Calculated properties

At the HISS level, a Si dangling bond back-bonded to three O atoms near the SiO$_{2}$/Si(110) interface (4.3 Å into the amorphous SiO2 from interface 2, total charge 0, reaction: Si• + H2 → Si-H + H) (remark: one path at one site in one model; the reactants have a lower arrangement; the products have a lower arrangement; the same calculation in HSE06 missed its lab check) shows a ΔE$_{rxn}$ of 0.09 eV. According to HSE06, Si dangling bond back-bonded to one Ge, one O and one Si near the interface of HfO$_{2}$/SiO$_{2}$ on Si$_{0.75}$Ge$_{0.25}$(001) pseudomorphically strained to Si (0.6 Å into the Si0.75Ge0.25 from interface 1, the upper (001) face of Si0.75Ge0.25 against SiO2, total charge 0, reaction: Si-H + H′2 → Si-H′ + HH′) (remark: one path at one site in one model; an end point may not be fully relaxed; this method missed its lab check) has a ΔE$_{rxn}$ of -0.25 eV. At the LC-ωPBE level, an As dangling bond (backed by one As, one Ga and one In) near the interface of Al2O3 on As-terminated In0.5Ga0.5As(001) (1.4 Å into the In0.5Ga0.5As from interface 2, the lower As-terminated (001) face of In0.5Ga0.5As against Al2O3, total charge 0, reaction: among the atoms of As• + HF, a step that breaks As-H and forms As-H) (remark: one path at one site in one model; the dangling bond's spin starts on another atom; the products have a lower arrangement; not checked against measurements) shows a ΔE$_{rxn}$ of 0.04 eV. According to HISS, an O vacancy near the interface of monoclinic HfO$_{2}$(001) on amorphous SiO$_{2}$ (2.2 Å into the amorphous SiO2 from interface 1, total charge 0, reaction: among the atoms of Si-Si + HF, a step that breaks Hf-F, O-Si, Si-F, Si-O and Si-H and forms Si-H and Si-F) (remark: one path at one site in one model; not checked against measurements) has a ΔE$_{rxn}$ of 2.08 eV.